First-principles data

formula	space group	method	remark	result
Na₂AgCl₃	#71	DFT-PBEsol	doubtful	directional harmonic mean hole mass ⟨1/m_h*⟩⁻¹ 1.393 m_0
Sc₂Se₃ (scandium sesquiselenide)	#167	AM05	-	directional harmonic mean hole mass ⟨1/m_h*⟩⁻¹ 0.296 m_0
CuBSSe	Cc	DFT-PBEsol	-	directional harmonic mean hole mass ⟨1/m_h*⟩⁻¹ 0.350 m_0; VRH shear modulus G 58.97 GPa; E_Hill 150.8 GPa; Poisson's ratio ν_H in the Hill approximation 0.279; v_L (polycrystal) 6.145 km/s
SrMg₂F₆	#162	vdW-DF3-opt2	doubtful	directional harmonic mean hole mass ⟨1/m_h*⟩⁻¹ 5.560 m_0
Al₂Ga₂N₃P	#8	r2SCAN+D3(BJ)-ATM	-	directional harmonic mean hole mass ⟨1/m_h*⟩⁻¹ 0.364 m_0; ΔE_mix vs. Cm Ga₄N₃P and Cm Al₄N₃P -30.99 meV atom⁻¹
CaAl₂SnO₆	#146	DFT-PBEsol	doubtful	directional harmonic mean hole mass ⟨1/m_h*⟩⁻¹ 2.656 m_0
YSbO₄	#65	mBJ	-	directional harmonic mean hole mass ⟨1/m_h*⟩⁻¹ 2.615 m_0
KSnClI₂	#11	r2SCAN+rVV10	-	directional harmonic mean hole mass ⟨1/m_h*⟩⁻¹ 0.659 m_0; VRH shear modulus G 9.46 GPa; E_Hill 23.91 GPa; Poisson's ratio ν_H in the Hill approximation 0.263
PbMgC2O6	R-3	BLYP	doubtful	directional harmonic mean hole mass ⟨1/m_h*⟩⁻¹ 3.441 m_0
Cd₂HgZn₃Se₆	#156	r2SCAN+SOC	-	directional harmonic mean hole mass ⟨1/m_h*⟩⁻¹ 0.238 m_0
Cu₂InAlO₄	#10	DFT-PBEsol	-	directional harmonic mean hole mass ⟨1/m_h*⟩⁻¹ 1.126 m_0; VRH shear modulus G 55.25 GPa; E_Hill 148.2 GPa; Poisson's ratio ν_H in the Hill approximation 0.341; v_L (polycrystal) 6.231 km/s
Ba2Sn3O8	C2/m	DFT (r2SCAN)	-	directional harmonic mean hole mass ⟨1/m_h*⟩⁻¹ 2.165 m_0
Ge₃S₂BrCl	#8	DFT-PBEsol	-	directional harmonic mean hole mass ⟨1/m_h*⟩⁻¹ 0.197 m_0
TlCu₃O₂	#164	TASK	-	directional harmonic mean hole mass ⟨1/m_h*⟩⁻¹ 1.234 m_0
HgSnSe	#156	HISS	doubtful: the gap is so narrow that the bands may be inverted	directional harmonic mean hole mass ⟨1/m_h*⟩⁻¹ 0.370 m_0
Ti₂S₄Br₃Cl	#1	r2SCAN+D3(BJ)	-	directional harmonic mean hole mass ⟨1/m_h*⟩⁻¹ 1.688 m_0
HfZr₂GeC₄	#156	DFT (r2SCAN)	-	directional harmonic mean hole mass ⟨1/m_h*⟩⁻¹ 1.140 m_0
LiSeO₃F	#12	MS-B86bl	doubtful	directional harmonic mean hole mass ⟨1/m_h*⟩⁻¹ 7.009 m_0
MgCdZnO₃	#156	DFT-PBEsol	doubtful	directional harmonic mean hole mass ⟨1/m_h*⟩⁻¹ 0.515 m_0
Rb₂CdF₂I₂	#139	DFT-PBEsol	doubtful	directional harmonic mean hole mass ⟨1/m_h*⟩⁻¹ 1.548 m_0
CuYTe₂	#160	MVS	-	directional harmonic mean hole mass ⟨1/m_h*⟩⁻¹ 0.410 m_0
Pb₃ZnS₃Se	#156	DFT (LDA)	-	directional harmonic mean hole mass ⟨1/m_h*⟩⁻¹ 0.546 m_0
CsHgInF₆	#149	DFT (r2SCAN)	doubtful	directional harmonic mean hole mass ⟨1/m_h*⟩⁻¹ 7.819 m_0
MgZnSe₂	#156	DFT-PBEsol	-	directional harmonic mean hole mass ⟨1/m_h*⟩⁻¹ 0.344 m_0; VRH shear modulus G 19.20 GPa; E_Hill 51.60 GPa; second-order elastic constant C11 82.42 GPa; second-order elastic constant C12 43.37 GPa
Zn₂SnGeN₄	#82	DFT (LDA)	-	directional harmonic mean hole mass ⟨1/m_h*⟩⁻¹ 0.440 m_0
orthorhombic perovskite yttrium indate	-	DFT-PBEsol	-	directional harmonic mean hole mass ⟨1/m_h*⟩⁻¹ 1.188 m_0; VRH shear modulus G 57.90 GPa; E_Hill 154.7 GPa; highest zone-center phonon frequency of the computed cell 613.5 cm^-1; Poisson's ratio ν_H in the Hill approximation 0.336; v_L (polycrystal) 5.997 km/s
Ge5SSe3Te	R3m	DFT (LDA)	doubtful: it relaxed to a cell whose proportions differ from the given one's by over 8%	directional harmonic mean hole mass ⟨1/m_h*⟩⁻¹ 0.105 m_0
Mg₂SnGeAs₄	#82	MGGAC	-	directional harmonic mean hole mass ⟨1/m_h*⟩⁻¹ 0.312 m_0
AuF (gold monofluoride)	#141	DFT (LDA)	-	directional harmonic mean hole mass ⟨1/m_h*⟩⁻¹ 0.748 m_0
LiHg₂TlS₄	#121	DFT (r2SCAN)	-	directional harmonic mean hole mass ⟨1/m_h*⟩⁻¹ 0.299 m_0
NaScTe2	R-3m	DFT-PBEsol	-	directional harmonic mean hole mass ⟨1/m_h*⟩⁻¹ 0.257 m_0; VRH shear modulus G 20.97 GPa; E_Hill 52.51 GPa; second-order elastic constant C11 72.12 GPa; second-order elastic constant C12 19.96 GPa
In₂SeBr₄	#139	DFT-PBEsol	-	directional harmonic mean hole mass ⟨1/m_h*⟩⁻¹ 0.285 m_0; VRH shear modulus G 7.07 GPa; E_Hill 18.42 GPa; second-order elastic constant C11 27.43 GPa; second-order elastic constant C12 10.26 GPa